First-principles data

When an O atom (bonded to 3 Ga; 2.57 Å from the defect) at interstitial H (charge +1; as a hydroxyl; nearest metals Ga at 2.5 Å, Ga at 2.5 Å, Ga at 2.6 Å, Ga at 2.8 Å and Ga at 2.8 Å) in a-Ga₂O₃ is calculated with r²SCAN (remark: not checked against measurements; a learned potential made the glass; without the cell's charged background, about 0.2 eV higher per unit of positive charge; with the core hole its sign may differ), the initial-state O 1s core-level binding energy shift relative to the O average in the defect-free film is 0.17 eV and the initial-state O 1s core-level binding energy shift relative to the same atom in the defect-free structure is 0.08 eV. When an O atom (bonded to 2 In and 2 Ga; 3.09 Å from the defect) at an O vacancy holding one H (charge +1; as H on metal; the missing O was bonded to 3 In; nearest metals In at 2.0 Å, In at 2.1 Å, In at 2.3 Å, Zn at 2.8 Å and Ga at 3.3 Å) in In-Ga-Zn oxide (amorphous, 3:1:1 metal atomic ratio) is calculated with r²SCAN (remark: not checked against measurements; a learned potential made the glass; includes a lasting rearrangement of the glass; without the cell's charged background, about 0.2 eV higher per unit of positive charge; with the core hole its sign may differ), the initial-state O 1s core-level binding energy shift relative to the O average in the defect-free film is 0.19 eV and the initial-state O 1s core-level binding energy shift relative to the same atom in the defect-free structure is -0.15 eV. We ran r²SCAN on an O atom (bonded to 1 In, 1 Ga and 1 Zn; to 2 In, 1 Ga and 1 Zn without the defect; 2.29 Å from the defect) at an O vacancy (charge +2; the missing O was bonded to 2 In, 1 Ga and 1 Zn; nearest metals Zn at 2.0 Å, Ga at 2.5 Å, In at 2.6 Å, In at 2.7 Å and Ga at 2.8 Å) in In-Ga-Zn oxide (amorphous, 2:1:2 metal atomic ratio) (remark: not checked against measurements; a learned potential made the glass; without the cell's charged background, about 0.2 eV higher per unit of positive charge; with the core hole its sign may differ) and found that its initial-state O 1s core-level binding energy shift relative to the O average in the defect-free film is -0.12 eV and its initial-state O 1s core-level binding energy shift relative to the same atom in the defect-free structure is 0.07 eV. When an O atom (bonded to 4 In; 2.99 Å from the defect) at an O vacancy (charge +2; the missing O was bonded to 2 In and 1 Ga; nearest metals Ga at 2.1 Å, In at 2.4 Å, In at 2.4 Å, In at 3.5 Å and Ga at 3.7 Å) in In-Ga-Zn oxide (amorphous, 3:2:1 metal atomic ratio) is calculated with r²SCAN (remark: not checked against measurements; a learned potential made the glass; without the cell's charged background, about 0.2 eV higher per unit of positive charge; with the core hole its sign may differ), the initial-state O 1s core-level binding energy shift relative to the O average in the defect-free film is 0.37 eV and the initial-state O 1s core-level binding energy shift relative to the same atom in the defect-free structure is 0.29 eV. We ran r²SCAN on an O atom (bonded to 3 Ga; 3.08 Å from the defect) at an O vacancy (charge +2; the missing O was bonded to 4 Ga; nearest metals Ga at 2.2 Å, Ga at 2.3 Å, Ga at 3.1 Å, Ga at 3.1 Å and Ga at 3.1 Å) in amorphous In-Ga oxide (In:Ga = 1:5) (remark: not checked against measurements; a learned potential made the glass; includes a lasting rearrangement of the glass; without the cell's charged background, about 0.2 eV higher per unit of positive charge; with the core hole its sign may differ) and found that its initial-state O 1s core-level binding energy shift relative to the O average in the defect-free film is -0.12 eV and its initial-state O 1s core-level binding energy shift relative to the same atom in the defect-free structure is 0.01 eV. When an O atom (bonded to 1 In and 2 Ga; to 1 In and 3 Ga without the defect; 3.16 Å from the defect) at an O vacancy holding two H (charge +2; as one H on metal and a hydroxyl; the missing O was bonded to 2 Ga; nearest metals Ga at 1.8 Å, Ga at 2.0 Å, Ga at 2.7 Å, In at 3.3 Å and In at 3.5 Å) in amorphous In-Ga mixed oxide with a molar In-to-Ga ratio of 1:2 is calculated with r²SCAN (remark: not checked against measurements; a learned potential made the glass; without the cell's charged background, about 0.2 eV higher per unit of positive charge; with the core hole its sign may differ), the initial-state O 1s core-level binding energy shift relative to the O average in the defect-free film is 0.98 eV and the initial-state O 1s core-level binding energy shift relative to the same atom in the defect-free structure is 0.27 eV. When an O atom (bonded to 2 In and 3 Zn; to 1 In and 3 Zn without the defect; 3.27 Å from the defect) at an O vacancy (charge +2; the missing O was bonded to 1 In and 2 Zn; nearest metals Zn at 2.2 Å, In at 2.2 Å, Zn at 2.2 Å, Zn at 2.5 Å and Zn at 2.8 Å) in amorphous In-Zn mixed oxide with a molar In-to-Zn ratio of 1:3 is calculated with r²SCAN (remark: not checked against measurements; a learned potential made the glass; without the cell's charged background, about 0.2 eV higher per unit of positive charge; with the core hole its sign may differ), the initial-state O 1s core-level binding energy shift relative to the O average in the defect-free film is -0.01 eV and the initial-state O 1s core-level binding energy shift relative to the same atom in the defect-free structure is -0.21 eV. When an O atom (bonded to 1 In and 2 Ga; 2.38 Å from the defect) at an O vacancy (charge 0; the missing O was bonded to 2 In, 1 Ga and 1 Zn; nearest metals Zn at 1.4 Å, In at 1.8 Å, In at 2.3 Å, Ga at 2.7 Å and Ga at 3.8 Å) in In-Ga-Zn oxide (amorphous, 2:3:1 metal atomic ratio) is calculated with r²SCAN (remark: not checked against measurements; a learned potential made the glass; with the core hole its sign may differ), the initial-state O 1s core-level binding energy shift relative to the O average in the defect-free film is 0.14 eV and the initial-state O 1s core-level binding energy shift relative to the same atom in the defect-free structure is 0.36 eV. We ran r²SCAN on an O atom (bonded to 3 In; 2.82 Å from the defect) at interstitial H (charge -1; as a hydroxyl; nearest metals In at 2.5 Å, In at 2.6 Å, In at 2.8 Å, In at 2.8 Å and In at 3.0 Å) in a-In₂O₃ (remark: not checked against measurements; a learned potential made the glass; it may ionize in a larger cell; metals trap two of the electrons, and in HSE06 such forms are almost never as stable as charge +1; includes a lasting rearrangement of the glass; without the cell's charged background, about 0.2 eV higher per unit of positive charge; with the core hole its sign may differ) and found that its initial-state O 1s core-level binding energy shift relative to the O average in the defect-free film is -0.19 eV and its initial-state O 1s core-level binding energy shift relative to the same atom in the defect-free structure is 0.04 eV. We ran r²SCAN on an O atom (bonded to 2 In and 2 Zn; 2.98 Å from the defect) at an O vacancy holding one H (charge -1; as H on metal; the missing O was bonded to 3 In and 1 Zn; nearest metals In at 2.0 Å, In at 2.0 Å, Zn at 2.3 Å, In at 2.5 Å and In at 3.7 Å) in In-Ga-Zn oxide (amorphous, 5:1:3 metal atomic ratio) (remark: not checked against measurements; a learned potential made the glass; it may ionize in a larger cell; metals trap two of the electrons, and in HSE06 such forms are almost never as stable as charge +1; without the cell's charged background, about 0.2 eV higher per unit of positive charge; with the core hole its sign may differ) and found that its initial-state O 1s core-level binding energy shift relative to the O average in the defect-free film is -0.32 eV and its initial-state O 1s core-level binding energy shift relative to the same atom in the defect-free structure is 0.00 eV. When an O atom (bonded to 1 Ga and 2 Zn; 2.96 Å from the defect) at interstitial H (charge -1; as a hydroxyl; nearest metals Ga at 2.5 Å, Zn at 2.6 Å, Ga at 2.7 Å, Zn at 2.7 Å and Zn at 2.9 Å) in amorphous Ga-Zn mixed oxide with a molar Ga-to-Zn ratio of 2:1 is calculated with r²SCAN (remark: not checked against measurements; a learned potential made the glass; metals trap two of the electrons; includes a lasting rearrangement of the glass; without the cell's charged background, about 0.2 eV higher per unit of positive charge; with the core hole its sign may differ), the initial-state O 1s core-level binding energy shift relative to the O average in the defect-free film is -0.44 eV and the initial-state O 1s core-level binding energy shift relative to the same atom in the defect-free structure is -0.01 eV. When an O atom (bonded to 4 In; 3.16 Å from the defect) at interstitial H (charge +1; as a hydroxyl; nearest metals Zn at 2.4 Å, Zn at 2.6 Å, In at 2.7 Å, In at 2.9 Å and In at 2.9 Å) in amorphous In-Zn mixed oxide with a molar In-to-Zn ratio of 2:1 is calculated with r²SCAN (remark: not checked against measurements; a learned potential made the glass; without the cell's charged background, about 0.2 eV higher per unit of positive charge; with the core hole its sign may differ), the initial-state O 1s core-level binding energy shift relative to the O average in the defect-free film is 0.48 eV and the initial-state O 1s core-level binding energy shift relative to the same atom in the defect-free structure is -0.09 eV. We ran r²SCAN on an O atom (bonded to 3 In; to 4 In without the defect; 2.94 Å from the defect) at an O vacancy (charge +2; the missing O was bonded to 2 In and 1 Zn; nearest metals Zn at 2.3 Å, In at 2.5 Å, In at 2.9 Å, Zn at 3.2 Å and In at 3.2 Å) in amorphous In-Zn mixed oxide with a molar In-to-Zn ratio of 5:1 (remark: not checked against measurements; a learned potential made the glass; without the cell's charged background, about 0.2 eV higher per unit of positive charge; with the core hole its sign may differ) and found that its initial-state O 1s core-level binding energy shift relative to the O average in the defect-free film is 0.19 eV and its initial-state O 1s core-level binding energy shift relative to the same atom in the defect-free structure is 0.03 eV. When an O atom (neighbours Ga at 1.81 Å (which has 4 O), Zn at 1.87 Å (3 O), Zn at 1.93 Å (4 O); 3.08 Å from the defect) at an O vacancy (charge +2; the missing O was bonded to 3 Ga; nearest metals Ga at 1.8 Å, Ga at 2.2 Å, Ga at 2.5 Å, Zn at 2.9 Å and Zn at 3.8 Å) in amorphous Ga-Zn mixed oxide with a molar Ga-to-Zn ratio of 1:1 is calculated with r²SCAN (remark: not checked against measurements; a learned potential made the glass; includes a lasting rearrangement of the glass; without the cell's charged background, about 0.2 eV higher per unit of positive charge; with the core hole its sign may differ), the initial-state O 1s core-level binding energy shift relative to the O average in the defect-free film is -0.06 eV and the initial-state O 1s core-level binding energy shift relative to the same atom in the defect-free structure is 0.68 eV. We ran r²SCAN on an O atom (bonded to 4 Zn; 3.52 Å from the defect) at an O vacancy (charge +2; the missing O was bonded to 1 In, 1 Ga and 2 Zn; nearest metals Zn at 2.2 Å, Ga at 2.3 Å, Zn at 2.4 Å, In at 2.6 Å and Zn at 3.4 Å) in In-Ga-Zn oxide (amorphous, 2:1:3 metal atomic ratio) (remark: not checked against measurements; a learned potential made the glass; without the cell's charged background, about 0.2 eV higher per unit of positive charge; with the core hole its sign may differ) and found that its initial-state O 1s core-level binding energy shift relative to the O average in the defect-free film is 0.04 eV and its initial-state O 1s core-level binding energy shift relative to the same atom in the defect-free structure is 0.35 eV. We ran r²SCAN on an O atom (bonded to 1 In and 4 Zn; to 1 In and 3 Zn without the defect; 3.31 Å from the defect) at an O vacancy (charge 0; the missing O was bonded to 5 Zn; nearest metals Zn at 1.7 Å, Zn at 1.8 Å, Zn at 2.0 Å, Zn at 2.1 Å and Zn at 2.5 Å) in amorphous In-Zn mixed oxide with a molar In-to-Zn ratio of 1:2 (remark: not checked against measurements; a learned potential made the glass; it may ionize in a larger cell; with the core hole its sign may differ) and found that its initial-state O 1s core-level binding energy shift relative to the O average in the defect-free film is -0.49 eV and its initial-state O 1s core-level binding energy shift relative to the same atom in the defect-free structure is -0.02 eV. When an O atom (bonded to 4 In; 2.77 Å from the defect) at interstitial H (charge -1; as a hydroxyl; nearest metals In at 2.5 Å, In at 2.7 Å, In at 2.8 Å, In at 3.2 Å and In at 3.3 Å) in amorphous In-Ga-Zn oxide (In:Ga:Zn = 4:1:1) is calculated with r²SCAN (remark: not checked against measurements; a learned potential made the glass; metals trap two of the electrons, and in HSE06 such forms are almost never as stable as charge +1; includes a lasting rearrangement of the glass; without the cell's charged background, about 0.2 eV higher per unit of positive charge; with the core hole its sign may differ), the initial-state O 1s core-level binding energy shift relative to the O average in the defect-free film is 0.14 eV and the initial-state O 1s core-level binding energy shift relative to the same atom in the defect-free structure is -0.17 eV. When an O atom (bonded to 2 In and 1 Zn; 2.82 Å from the defect) at an O vacancy with one H 3.3 Å away (charge -1; as H on metal; the missing O was bonded to 2 Ga and 1 Zn; the metals nearest to the vacant site are Ga at 1.6 Å, In at 2.0 Å, Ga at 2.2 Å, Zn at 3.3 Å and In at 3.7 Å) in In-Ga-Zn oxide (amorphous, 10:1:1 metal atomic ratio) is calculated with r²SCAN (remark: not checked against measurements; a learned potential made the glass; it may ionize in a larger cell; metals trap two of the electrons, and in HSE06 such forms are almost never as stable as charge +1; includes a lasting rearrangement of the glass; without the cell's charged background, about 0.2 eV higher per unit of positive charge; with the core hole its sign may differ), the initial-state O 1s core-level binding energy shift relative to the O average in the defect-free film is -0.76 eV and the initial-state O 1s core-level binding energy shift relative to the same atom in the defect-free structure is 0.00 eV. When an O atom (bonded to 2 Ga and 1 Zn; 2.27 Å from the defect) at an O vacancy holding one H (charge +1; as H on metal; the missing O was bonded to 3 Ga; nearest metals Ga at 1.8 Å, Ga at 1.8 Å, Ga at 2.0 Å, Zn at 2.9 Å and Ga at 3.0 Å) in amorphous Ga-Zn mixed oxide with a molar Ga-to-Zn ratio of 5:1 is calculated with r²SCAN (remark: not checked against measurements; a learned potential made the glass; without the cell's charged background, about 0.2 eV higher per unit of positive charge; with the core hole its sign may differ), the initial-state O 1s core-level binding energy shift relative to the O average in the defect-free film is -0.19 eV and the initial-state O 1s core-level binding energy shift relative to the same atom in the defect-free structure is 0.08 eV. We ran r²SCAN on an O atom (bonded to 3 In and 1 Ga; to 2 In and 1 Ga without the defect; 3.60 Å from the defect) at an O vacancy with one H 2.3 Å away (charge -1; as H on metal; the missing O was bonded to 4 In; the metals nearest to the vacant site are Ga at 1.6 Å, In at 2.2 Å, In at 2.3 Å, In at 2.6 Å and In at 3.7 Å) in amorphous In-Ga mixed oxide with a molar In-to-Ga ratio of 3:1 (remark: not checked against measurements; a learned potential made the glass; it may ionize in a larger cell; metals trap two of the electrons, and in HSE06 such forms are almost never as stable as charge +1; without the cell's charged background, about 0.2 eV higher per unit of positive charge; with the core hole its sign may differ) and found that its initial-state O 1s core-level binding energy shift relative to the O average in the defect-free film is 0.67 eV and its initial-state O 1s core-level binding energy shift relative to the same atom in the defect-free structure is 0.18 eV. We ran r²SCAN on an O atom (bonded to 1 Ga and 3 Zn; 2.64 Å from the defect) at an O vacancy with one H 2.3 Å away (charge -1; as H on metal; the missing O was bonded to 2 Ga and 1 Zn; the metals nearest to the vacant site are Ga at 1.6 Å, Ga at 1.8 Å, Zn at 2.5 Å, Zn at 2.9 Å and Zn at 3.3 Å) in amorphous Ga-Zn mixed oxide with a molar Ga-to-Zn ratio of 1:5 (remark: not checked against measurements; a learned potential made the glass; metals trap two of the electrons, and in HSE06 such forms are almost never as stable as charge +1; without the cell's charged background, about 0.2 eV higher per unit of positive charge; with the core hole its sign may differ) and found that its initial-state O 1s core-level binding energy shift relative to the O average in the defect-free film is 0.24 eV and its initial-state O 1s core-level binding energy shift relative to the same atom in the defect-free structure is -0.32 eV. We ran r²SCAN on an O atom (bonded to 2 In and 1 Ga; 3.10 Å from the defect) at an O vacancy holding two H (charge 0; as two H on metals; the missing O was bonded to 3 Ga; nearest metals Ga at 1.6 Å, Ga at 2.1 Å, Ga at 2.4 Å, In at 3.3 Å and Ga at 3.4 Å) in amorphous In-Ga oxide (In:Ga = 1:1) (remark: not checked against measurements; a learned potential made the glass; includes a lasting rearrangement of the glass; with the core hole its sign may differ) and found that its initial-state O 1s core-level binding energy shift relative to the O average in the defect-free film is -0.08 eV and its initial-state O 1s core-level binding energy shift relative to the same atom in the defect-free structure is -0.03 eV. When an O atom (bonded to 2 In, 1 Ga and 1 Zn; 2.81 Å from the defect) at interstitial H (charge +1; as a hydroxyl; nearest metals Ga at 2.4 Å, Zn at 2.5 Å, In at 2.6 Å, In at 2.8 Å and Zn at 3.4 Å) in amorphous In-Ga-Zn oxide (In:Ga:Zn = 1:4:1) is calculated with r²SCAN (remark: not checked against measurements; a learned potential made the glass; without the cell's charged background, about 0.2 eV higher per unit of positive charge; with the core hole its sign may differ), the initial-state O 1s core-level binding energy shift relative to the O average in the defect-free film is 0.32 eV and the initial-state O 1s core-level binding energy shift relative to the same atom in the defect-free structure is 0.29 eV. When an O atom (bonded to 3 In and 1 Zn; to 4 In without the defect; 3.74 Å from the defect) at interstitial H (charge -1; as H on metal; nearest metals Zn at 1.6 Å, Zn at 1.8 Å, Zn at 3.0 Å, Zn at 3.6 Å and Ga at 3.7 Å) in In-Ga-Zn oxide (amorphous, 3:1:2 metal atomic ratio) is calculated with r²SCAN (remark: not checked against measurements; a learned potential made the glass; usually not the lowest form at this charge; includes a lasting rearrangement of the glass; without the cell's charged background, about 0.2 eV higher per unit of positive charge; with the core hole its sign may differ), the initial-state O 1s core-level binding energy shift relative to the O average in the defect-free film is -0.10 eV and the initial-state O 1s core-level binding energy shift relative to the same atom in the defect-free structure is -0.01 eV.